Ba3ScRuAsO4 (P4/nmm) / r2SCAN+rVV10 / mean atomic volume: 18.6 Å^3/atom
Ag2CdGeSe4 (P-42m) / r2SCAN+rVV10 / shear elastic modulus: 12 GPa / E: 35 GPa
silver (P2/m), without spin polarization / r2SCAN+rVV10 / E_form: 0.08 eV/atom
bismuth arsenate (C2/c) / r²SCAN / calculated VBM–CBM gap: 2.77 eV
RbKHf4Sb4ON (P4/mmm) / r²SCAN / mean atomic volume: 26.4 Å^3/atom
Ta2WN3 (P-62m) / r²SCAN / mean atomic volume: 11.2 Å^3/atom
Ni5O6 (Cm) / r2SCAN+U+rVV10 / mean atomic volume: 9.1 Å^3/atom
MgFe2Ir2 intermetallic (P4/nmm) / r²SCAN / incompressibility: 124 GPa
LaNi2Ir3 intermetallic (P6/mmm), (11-22) surface plane, without spin polarization / PBEsol / E_vac − E_F: 4.33 eV
Mg2HfTiPd4Cd2 (C2/m) / r²SCAN / magnetic moment: 0.00 μ_B/atom
Pd13Be11Ga2 intermetallic (Cmmm) / r²SCAN / incompressibility: 176 GPa
Cu2Ga2TeS3 (C2), Zn on Cu's site / a hydrogen-like model (on r2SCAN's band mass) (remark: a hydrogen-like estimate) / donor transition level of the dopant below the conduction-band minimum: 0.02 eV / deepest defect level measured from the nearest band edge: 0.02 eV
palladium(III) oxide (Cmmm) / r²SCAN / ρ: 7.50 g/cm^3 / E_coh per atom: 3.76 eV/atom / density of states at the Fermi level: 0.188 per eV per atom
SrY4Ga5 intermetallic (Cmcm) / r2SCAN+rVV10 / surface energy of the most stable facet and termination: 0.40 J m-2 / work function ϕ of the energetically favoured termination of the easiest-to-form crystal face: 2.43 eV
YFeNiSi2 (I-4m2) / r²SCAN / E_form: -0.71 eV/atom
Zr3ON (R-3), (11-23) surface / r²SCAN / E_vac − E_F: 3.65 eV